Simulation summary

## BaIn$_2$Ga$_2$ [I4/mmm], at 4 GPa
HSE06 hybrid DFT results
density of states within about 0.2 eV of the Fermi level: 0.185 states/eV per atom

## Na$_2$Cd$_2$SSe$_2$ [C2/m]
PET-OMAD-S (machine-learned potential) results
formation energy: -0.78 eV/atom

## Sc$_4$CuAgGa$_6$ [Fmm2]
r2SCAN meta-GGA results
density of states within about 0.4 eV of the Fermi level: 0.501 states/eV per atom
highest zone-centre vibration of the computed cell: 260.5 cm⁻¹

## CaAu5 [F-43m]
DFT-LDA results
density of states within about 0.2 eV of the Fermi level: 0.322 states/eV per atom

## ordered Ta$_{0.5}$Nb$_{0.5}$Bi [Pmm2], -2% biaxial strain in the (010) plane
r2SCAN meta-GGA results
longest distance from Nb to its first shell of neighbours: 2.887 Å
strain normal to the (010) plane: 2.608 %

## Ba2Bi2O2S3 [C2/m]
HSE06 hybrid DFT results
theoretical band gap: 2.26 eV

## LuPtSi [Pnma]
DFT (PBEsol) results
elastic Debye temperature: 304.2 K

## Ti$_4$N$_3$ [Cmmm]
r2SCAN meta-GGA results
longest distance from Ti to its first shell of neighbours: 2.114 Å

## GaAlInB$_2$N$_5$ [Cm], -2.4% biaxial strain in the (001) plane
DFT (PBEsol) results
lowest optical phonon at the zone centre (negative if imaginary): 107.9 cm⁻¹
mean electronic relative permittivity: 5.937
long-wavelength refractive index (mean over directions): 2.437

## PbB2HfO6 [R-3]
DFT (PBEsol) results
formation energy: -2.57 eV/atom

## ordered Cd$_{0.5}$Zn$_{0.5}$In$_2$O$_4$ [R3m], +1.6% biaxial strain in the (0001) plane
r²SCAN+rVV10 results
volume: 13.3 Å³/atom

## Na$_2$BeGeSe$_4$ [I$\bar{4}$]
PET-MAD-S 1.6 (machine-learned potential) results
formation energy: -0.91 eV/atom

## W$_3$N [P6$_3$22]
PET-OMat-S (machine-learned potential) results
volume: 13.5 Å³/atom

## Mg$_2$HgZn$_3$O$_6$ [P3m1]
HSE06 hybrid DFT results
theoretical band gap: 1.20 eV

## Sr2LaTaO6 [C2/m]
DFT (PBEsol) results
bulk modulus: 133 GPa

## W$_2$Al [I4/mmm], on the lattice of V2Al
r2SCAN meta-GGA results
density of states within about 0.2 eV of the Fermi level: 0.775 states/eV per atom
mean Fermi velocity: 3.606 10⁵ m/s

## Au2HgSnTeSe3 [Cm]
r2SCAN meta-GGA results
volume: 29.0 Å³/atom

## Ti$_3$Co$_2$Ga$_3$ [P$\bar{6}$2m]
r2SCAN meta-GGA results
formation energy: -0.48 eV/atom

## HfTaNi$_4$Si$_4$ [Cmmm], at 10 GPa
PBEsol+DMFT results
largest lasting moment of a d shell in the paramagnet: 0.054 μB
largest instantaneous moment of a d shell: 0.947 μB
mass enhancement of the quasiparticles: 1.117

## CuPd$_2$Sn [Fm$\bar{3}$m]
DFT (PBEsol) results
remark: without LO-TO splitting
highest zone-center phonon: 183 cm-1

## VZn$_5$ [Cmmm]
DFT (PBEsol) results
bulk modulus: 118 GPa

## CuInZrSe$_3$ [P2$_1$/m]
r2SCAN meta-GGA results
formation energy: -0.96 eV/atom

## SrPd$_7$ [Fm$\bar{3}$m], on the lattice of CaPd7
SG4 results
density of states within about 0.2 eV of the Fermi level: 1.346 states/eV per atom

## Sc4InN5 [I4/m]
MS1 results
volume: 11.8 Å³/atom